Computed values

ordered In₀.₅Ga₀.₅P₀.₂₅Sb₀.₁₂₅As₀.₆₂₅ in Fmm2, orthorhombic
functional: PET-OMat-S (machine-learned potential)
Voigt–Reuss–Hill shear modulus: 30.09 GPa
Hill-averaged Young's modulus: 75.95 GPa
ω_max(Γ) of the simulation cell: 308.5 cm⁻¹
mixing enthalpy with respect to Pmm2 In₂Ga₂PAs₃ and Pmm2 In₂Ga₂PSb₃: 5.630 meV/atom

GaAlS₃ in Cm, monoclinic
functional: PET-MAD-S 1.6 (machine-learned potential)
Voigt–Reuss–Hill shear modulus: 36.87 GPa
Hill-averaged Young's modulus: 95.38 GPa
ν_VRH: 0.294
polycrystalline longitudinal sound velocity: 6.132 km s⁻¹
polycrystalline transverse sound velocity: 3.315 km s⁻¹
elastic-constant Debye temperature T_D: 412.1 K

Au₂CuSn₃ in Cmc2₁, orthorhombic
functional: PET-OMat-S (machine-learned potential)
Voigt–Reuss–Hill shear modulus: 24.65 GPa
Hill-averaged Young's modulus: 66.41 GPa
ν_VRH: 0.347

ordered Sn₀.₂₅Si₀.₂₅Ge₀.₅ in P-4m2, tetragonal
functional: r2SCAN meta-GGA
Voigt–Reuss–Hill shear modulus: 46.95 GPa
Hill-averaged Young's modulus: 114.2 GPa
mixing enthalpy with respect to F-43m SiGe and F-43m SnGe: 49.48 meV/atom
ν_VRH: 0.216
polycrystalline longitudinal sound velocity: 5.148 km s⁻¹
polycrystalline transverse sound velocity: 3.097 km s⁻¹

InAlO3 in R3m
functional: DFT (PBE)
Voigt–Reuss–Hill shear modulus: 85.78 GPa
Hill-averaged Young's modulus: 222.4 GPa
c11: 285.3 GPa
c12: 141.4 GPa
c13: 120.7 GPa

ordered Hg₀.₂Zn₀.₈Se₀.₈Te₀.₂ in Imm2, orthorhombic
functional: Stillinger-Weber (force field)
Voigt–Reuss–Hill shear modulus: 27.38 GPa
Hill-averaged Young's modulus: 72.31 GPa
ν_VRH: 0.320
polycrystalline longitudinal sound velocity: 4.147 km s⁻¹
polycrystalline transverse sound velocity: 2.132 km s⁻¹
elastic-constant Debye temperature T_D: 243.2 K

TaNbC2 in P4/mmm
functional: MACE-MPA-0 (machine-learned potential)
Voigt–Reuss–Hill shear modulus: 199.1 GPa
Hill-averaged Young's modulus: 504.9 GPa
c11: 617.5 GPa
c12: 288.1 GPa
c13: 185.2 GPa
c33: 707.6 GPa

Co₄Ni₃Cu₅ in Pmm2, orthorhombic
functional: EAM (force field)
Voigt–Reuss–Hill shear modulus: 63.38 GPa
Hill-averaged Young's modulus: 165.8 GPa
ν_VRH: 0.308
polycrystalline longitudinal sound velocity: 5.089 km s⁻¹
polycrystalline transverse sound velocity: 2.679 km s⁻¹
elastic-constant Debye temperature T_D: 395.9 K

ordered InP₀.₄As₀.₄Sb₀.₂ in I-4m2, tetragonal
functional: DFT (PBEsol)
remark: doubtful
Voigt–Reuss–Hill shear modulus: 25.75 GPa
Hill-averaged Young's modulus: 67.02 GPa
c11: 94.72 GPa
c12: 29.83 GPa
c13: 44.28 GPa
c33: 79.88 GPa

TiSiC₂ in P6₃mc, hexagonal
functional: MACE-MPA-0 (machine-learned potential)
Voigt–Reuss–Hill shear modulus: 60.17 GPa
Hill-averaged Young's modulus: 161.2 GPa
c11: 277.9 GPa
c12: 167.9 GPa
c13: 96.20 GPa
c33: 248.8 GPa

ordered Al₀.₇₅Ga₀.₂₅P₀.₂₅As₀.₅Sb₀.₂₅ in Cm, monoclinic
functional: GFN1-xTB (tight binding)
Voigt–Reuss–Hill shear modulus: 26.62 GPa
Hill-averaged Young's modulus: 69.59 GPa
ω_max(Γ) of the simulation cell: 383.4 cm⁻¹
mixing enthalpy with respect to P-42m Ga₄PAs₂Sb and P-42m Al₄PAs₂Sb: -25.88 meV/atom
ν_VRH: 0.307
Vickers hardness predicted by an empirical model: 4.019 GPa

Ba2TiSnO6 in Fm-3m
functional: PET-OMAD-S+D3(BJ) (machine-learned potential)
Voigt–Reuss–Hill shear modulus: 104.6 GPa
Hill-averaged Young's modulus: 259.3 GPa
mixing enthalpy with respect to Pm-3m BaSnO₃ and Pm-3m BaTiO₃: -10.23 meV/atom
ν_VRH: 0.240
polycrystalline longitudinal sound velocity: 6.678 km s⁻¹
polycrystalline transverse sound velocity: 3.907 km s⁻¹

ordered Sc₀.₅In₀.₅N in C2/m, monoclinic
functional: PET-OMat-S (machine-learned potential)
Voigt–Reuss–Hill shear modulus: 99.10 GPa
Hill-averaged Young's modulus: 250.4 GPa

SnGeSeTe in R3m
functional: DFT-LDA
Voigt–Reuss–Hill shear modulus: 30.73 GPa
Hill-averaged Young's modulus: 75.32 GPa
c11: 102.6 GPa
c12: 23.33 GPa
c13: 29.63 GPa

BaSr₂Ti₂SnO₉ in P3m1, trigonal
functional: MACE-MPA-0 (machine-learned potential)
Voigt–Reuss–Hill shear modulus: 95.30 GPa
Hill-averaged Young's modulus: 238.2 GPa
ω_max(Γ) of the simulation cell: 761.5 cm⁻¹
ν_VRH: 0.250
polycrystalline longitudinal sound velocity: 7.075 km s⁻¹
polycrystalline transverse sound velocity: 4.085 km s⁻¹

W₄FeCoB₄ in C2/m, monoclinic
functional: MACE-MPA-0 (machine-learned potential)
Voigt–Reuss–Hill shear modulus: 203.8 GPa
Hill-averaged Young's modulus: 520.6 GPa
ω_max(Γ) of the simulation cell: 684.8 cm⁻¹
mixing enthalpy with respect to Immm W₂FeB₂ and Immm W₂CoB₂: -2.704 meV/atom
ν_VRH: 0.278
polycrystalline longitudinal sound velocity: 6.815 km s⁻¹

Sc₆In₂CN in Fm-3m, cubic
functional: SevenNet-l3i5 (machine-learned potential)
Voigt–Reuss–Hill shear modulus: 55.18 GPa
Hill-averaged Young's modulus: 138.3 GPa
ω_max(Γ) of the simulation cell: 453.3 cm⁻¹
mixing enthalpy with respect to Pm-3m Sc₃InN and Pm-3m Sc₃InC: 2.433 meV/atom

ordered In₀.₅GaAl₀.₅O₃ in R3, rhombohedral
functional: SevenNet-l3i5 (machine-learned potential)
Voigt–Reuss–Hill shear modulus: 81.28 GPa
Hill-averaged Young's modulus: 213.0 GPa
c11: 332.6 GPa
c12: 153.7 GPa
c13: 107.3 GPa
c33: 294.1 GPa

ordered Hf₀.₅Ti₀.₅Si₂ in Amm2, orthorhombic
functional: PET-MAD-S 1.6 (machine-learned potential)
Voigt–Reuss–Hill shear modulus: 96.13 GPa
Hill-averaged Young's modulus: 231.5 GPa

In3Se2S in Cm
functional: PET-OMat-S+D3(BJ) (machine-learned potential)
Voigt–Reuss–Hill shear modulus: 15.96 GPa
Hill-averaged Young's modulus: 40.23 GPa

ordered W₀.₆Mo₀.₄Ge₀.₈Si₁.₂ in I4mm, tetragonal
functional: PET-OMat-S (machine-learned potential)
Voigt–Reuss–Hill shear modulus: 137.3 GPa
Hill-averaged Young's modulus: 329.3 GPa
c11: 325.0 GPa
c12: 129.2 GPa
c13: 91.24 GPa
c33: 369.0 GPa